the reaction RuCl4* → RuCl3* + Cl* on Ru/Si-terminated CsCl-type RuSi(110) precovered with 6.2 Cl per nm² (0.97 nm² cell) was studied in harmonic transition-state theory on optB88-vdW//rev-vdW-DF2 (remark: the same calculation in rev-vdW-DF2 missed its lab check on clean surfaces' barriers; the surface itself rearranges; the layer rearranges into a higher form than its reference, and a lower one may exist; an adsorbed state may be short-lived; the saddle has no imaginary mode on a rigid slab; the search may have missed a lower arrangement of the layer; may be too fast, as any rise to the separated fragments isn't counted), where its lg(k_fwd/s⁻¹) at 200 °C equals 12.0, its lg(k_fwd/s⁻¹) at 300 °C equals 12.2 and its lg(k_fwd/s⁻¹) at 400 °C equals 12.3. Within harmonic transition-state theory on r2SCAN+rVV10//rev-vdW-DF2, the formation of Si(CH3)2(OC(CH3)(CHC(CH3)(O)))* and CH3* from Si(CH3)3(OC(CH3)(CHC(CH3)(O)))* on the Cu(111) slab (remark: the same calculation in rev-vdW-DF2 missed its lab check on barriers) is found to have a lg(k_fwd/s⁻¹) at 200 °C of -6.0, a lg(k_fwd/s⁻¹) at 300 °C of -2.9, a lg(k_fwd/s⁻¹) at 400 °C of -0.6, a lg(k_rev/s⁻¹) at 300 °C, site-normalised, unit coverages of -0.2 and a log10 γ at 300 °C, γ = reaction probability per gas-surface collision of -10.1. Within harmonic transition-state theory on rev-vdW-DF2, the elementary step IrH(PF3)4* → Ir(PF3)4* + H* on PF3-covered Ir(111) with 1.9 preadsorbed PF3 per nm² (1.61 nm² cell) (remark: this method missed its lab check on clean surfaces' barriers; an adsorbed state may be short-lived; only a state on top of the layer, and a chemisorbed one may have been missed; no saddle, as the path falls straight to the products; may be too fast, as any rise to the separated fragments isn't counted; further bonds break past the saddle) is found to have a lg(k_fwd/s⁻¹) at 200 °C of 9.4, a lg(k_fwd/s⁻¹) at 300 °C of 9.7 and a lg(k_fwd/s⁻¹) at 400 °C of 9.9. Co(CH2CHCH2)(CO)3* → Co(CO)3* + CH2CHCH2* on H-precovered, Si-terminated CoSi2(111) (8.1 H/nm²) (1.49 nm² cell) was studied in harmonic transition-state theory on RPBE//rev-vdW-DF2 (remark: the layer has a lower arrangement that the search missed; a lower path may have been missed; may be too fast, as any rise to the separated fragments isn't counted; the reactant is unbound in this method, so this means little), where its lg(k_fwd/s⁻¹) at 200 °C equals 10.2, its lg(k_fwd/s⁻¹) at 300 °C equals 10.9 and its lg(k_fwd/s⁻¹) at 400 °C equals 11.4.